DFT (PBE) predicts that a 2D slab of HfS<sub>2</sub> has an IP of 7.01 eV.

DFT (PBEsol) gives a 2D slab of PtSe<sub>2</sub> an IP of 5.72 eV.

PBE+D3(BJ) predicts that a sheet of Ba3SrF4I4 (remark: doubtful) has an IP of 6.79 eV.

DFT (PBE) gives a (110)-oriented cubic AsB surface (space group F-43m, no. 216) (15.3 Å thick film) an IP of 5.08 eV.

PBE+D3(BJ) predicts that a sheet of CdCl2 (space group R-3m) (4 layers) has an IP of 7.94 eV.

DFT-LDA gives a sheet of SnSb2Se2Te2 (space group R3m) (2 layers) (remark: doubtful) an IP of 5.26 eV.

DFT (PBEsol) gives a (11-20)-oriented rhombohedral InNaS<sub>2</sub> surface (space group R-3m, no. 166) (3.8 Å thick film) an IP of 5.83 eV.

PBE0@PBE predicts that a (11-20)-oriented trigonal Al<sub>2</sub>As<sub>3</sub>Ga surface (space group P3m1, no. 156) (10.1 Å thick film) has an IP of 5.97 eV.